wolframite-type manganese molybdate in P2/c, No. 13 | r2SCAN+U | lower of the donor d fraction at the top of the valence band and the acceptor d fraction at the bottom of the conduction band: 49 %
La(OH)3·H2O in Cm, No. 8 | r2SCAN+rVV10 | density ρ: 3.61 g/cm^3 | formation energy with respect to competing phases: 31 meV atom⁻¹ | cohesive energy per atom: 4.51 eV atom⁻¹
zinc aluminum hafnium nitride (Zn2Al3Hf2N7) in R3m, No. 160 | r²SCAN | density ρ: 6.96 g/cm^3 | formation energy with respect to competing phases: 17 meV atom⁻¹ | cohesive energy per atom: 5.64 eV atom⁻¹
KMgCl3 in Pm-3m | r²SCAN | volume: 24.6 A^3/atom
CrP2O7 in P21 | r2SCAN+rVV10 | magnetic moment per atom: 0.20 μB per atom
Mg-Pd compound Mg2Pd in Fm-3m, No. 225 | GGA-PBE | density ρ: 4.08 g/cm^3 | formation energy with respect to competing phases: 120 meV atom⁻¹ | cohesive energy per atom: 2.65 eV atom⁻¹ | N(EF): 0.32 per eV per atom
HfTi3Ge in I4/mmm | r²SCAN | magnetic moment per atom: 0.24 μB per atom
Sr2SbI in R-3m | r²SCAN | magnetic moment per atom: 0.00 μB per atom